Crystal & Space group & System & Theory & Total magnetic moment per atom [μ_B/atom] \\
\hline
monoclinic MnTa2O6 & C2/m & keeping the MnV2O6 lattice & r2SCAN+rVV10 & 0.56 \\